According to HSE06 on r2SCAN geometries, an H atom (neighbours Ga at 1.69 Å (which has 3 O), Ga at 1.76 Å (3 O); nearest O at 2.67 and 2.78 Å) at an O vacancy holding two H (charge +2; as one H on metal and a hydroxyl; the missing O was bonded to 2 Ga and 1 Zn; nearest metals Ga at 1.8 Å, Ga at 1.9 Å, Zn at 2.3 Å, Zn at 2.7 Å and Zn at 3.6 Å) in Ga-Zn-O in the amorphous phase (Ga:Zn at. ratio 1:2) (remark: such values missed their lab check, which had only other elements; a learned potential made the glass) has a nuclear quadrupole coupling constant C_Q of ²H of 0.071 MHz and an electric-field-gradient (EFG) asymmetry η of 0.37.
At the r2SCAN level, ZrO$_{2}$:Gd (Pca2₁, 6.25% cation-site substitution, 1.56% of O sites vacant for charge balance) (Zr$_{30}$Gd$_{2}$O$_{63}$ SQS (one configuration), (001) film strained biaxially by +2%, collective polarization reversal, anions crossing the cation planes, Pbcm-mediated) (remark: the same calculation in r2SCAN+rVV10 missed its lab check; real films switch at far lower fields) shows an E$_{c}$,int from the path's maximum slope, forward direction of 16.1 MV/cm and an intrinsic coercive field from the maximum slope of the switching path, backward of 14.9 MV/cm.
At the PBEsol + non-self-consistent spin-orbit coupling on rescaled r2SCAN geometries level, a free-standing 3.08 nm thick (111) film of Rh [Fm-3m] (14 atomic layers, 300 K, current along [10-1]) (remark: not checked against measurements; functionals differ widely on its moments) shows a width-normalised Sharvin conductance G$_{Sh}$/W of 72.6 G₀/nm, a ballistic conductance normalised to cross-sectional area of 1.84 ×10¹⁵ S/m², a ballistic conductance per unit area relative to bulk of 0.806 and a (σ/τ)/(σ/τ)_bulk at equal constant τ of 0.659.
According to r2SCAN-D4/SMD//B3LYP-D4, the transformation of CH$_{3}$C(O)OOH plus GeH$_{2}$F(GeH$_{3}$) into CH$_{3}$COOH plus GeH$_{2}$F(OGeH$_{3}$) under aqueous conditions (un-ionized molecules at 1 M in pure water, without explicit solvation) (remark: checked against only a few measurements) has a Gibbs free energy change for the reaction at 25 °C of -355.0 kJ mol⁻¹.
According to r2SCAN, a Si dangling bond (backed by three Si, a model of the Pb1 centre) with added F near the interface of Si$_{4}$O$_{5}$N$_{2}$/Si(001) (1.1 Å from interface 2 on the Si side) (remark: one site in one model; the site was built around H, so may be tight; a lower structure may be missing; not checked against measurements) has an E$_{bind}$ of F (isolated-atom reference, positive = stable against loss of the atom), same charge 0 with and without the atom of 5.49 eV, a fluorine binding energy referenced to the free atom for a Fermi level at the silicon valence band edge (positive when bound) of 5.49 eV, an E$_{bind}$ (isolated F atom reference, E$_{F}$ = E$_{V}$ + E$_{g}$/2 of Si, > 0 if bound) of 5.49 eV and an E$_{b}$ vs. free F atom (E$_{F}$ = E$_{C}$ of Si, positive if bound) of 5.49 eV.
At the r2SCAN with HSE06 band edges level, Zr$_{La}$ in hexagonal La$_{2}$O$_{3}$ (growth conditions chosen to minimise the dopant's formation energy, chemical potentials of -0.11 eV (Zr) and -0.48 eV (La) referenced to the elements) (remark: not checked against measurements) shows a formation energy in the -1 charge state with the Fermi level at the valence band maximum of 6.23 eV.
At the ωB97M-V/SMD//B3LYP-D4 level, the aqueous cleavage of the Si-C bond of Si(OSiH3)3-CH3 (a cluster model of a low-k organosilicate) by NH2O⁻ (3 further explicit waters, etchant at 1 mol/L, associative path) (remark: this method missed its lab check) shows a relative electronic energy of the pre-reactive complex (separated reactants set to zero) of -31.5 kJ mol⁻¹, a ΔE‡_el (separated reactants → TS1, Si-O bond formation) of -16.2 kJ mol⁻¹, an electronic energy of INT1 (adduct) relative to the isolated reactants of -56.3 kJ mol⁻¹, an E$_{elec}$ of the Si–O bond-forming transition state TS2 relative to the sum of the isolated reactant energies of -11.1 kJ mol⁻¹, an electronic energy of the addition intermediate Int2 relative to the separated-reactant asymptote of -32.0 kJ mol⁻¹ and an electronic energy of the third transition state (Si–C bond breaking with hydrogen transfer) with respect to the isolated reactants of 45.2 kJ mol⁻¹.
According to r2SCAN+rVV10, MoO2Cl2 adsorbed on H-capped silicon (100)-(2×1) surface, one H on each atom of the dimers (1.18 nm² supercell) (remark: not checked against measurements; a lower, reacted state exists) has a non-dissociative adsorption energy (negative if bound) of -0.44 eV.
At the ωB97M-V/SMD//B3LYP-D4 level, the first transition state in the aqueous cleavage of the Si-H bond of Si(SiH3)3-H (a cluster model of silicon) by water (3 further explicit waters, in pure water, associative path; at this point: Si-O forms and 2 H transfers) shows a Wiberg bond index of the Si–H bond to the leaving group of 0.89, a charge of the central Si in Knizia's intrinsic atomic orbital scheme of 0.34 e, an IAO charge on the leaving H of -0.16 e and a WBI(Si–O, forming) of 0.34.
At the transition-state theory on rev-vdW-DF2//r2SCAN+rVV10 level, the reaction O-H* + HfCp2Cl2 → O-Hf(C5H5)2Cl* + HCl (HfCp2Cl2 = dichlorobis(cyclopentadienyl)hafnium) on amorphous Al$_{2}$O$_{3}$ surface with an OH density of 7.2 nm⁻² (in-plane cell area 1.11 nm², pressure of the gas 10 Pa) (remark: this method missed its lab check on sticking probabilities; no saddle was found; one patch of a glass that a learned potential made; the slab has a lower form; with estimated vibrations) shows a log10 of the reactive sticking coefficient at 250 °C of 0.0.
According to RPBE//r2SCAN+rVV10, α-cristobalite SiO$_{2}$(101) carrying 4.9 Q3 silanols per nm², with 2.5 OH per nm² exchanged for F (1.63 nm² surface cell) has a ΔE$_{vac}$ vs. the unmodified surface (referenced to the potential deep in the slab) of 0.39 eV.
At the optB88-vdW//r2SCAN+rVV10 level, the reaction [C4H9S]* + HfCp2Cl2 → Cl* + [C4H9S]Hf(C5H5)2Cl (HfCp2Cl2 = dichlorobis(cyclopentadienyl)hafnium) at a full inhibitor layer of butanethiol (bound by BuSH + OH* → C4H9S* + H2O; 3.3 per nm²) on amorphous HfO$_{2}$ surface with an OH density of 6.7 nm⁻² (1.19 nm² supercell) (remark: not checked against measurements; an unconfirmed saddle; one patch of a glass that a learned potential made) shows a transition-state energy relative to the separated reactants of -0.09 eV and an activation barrier relative to the adsorbed state of 0.94 eV.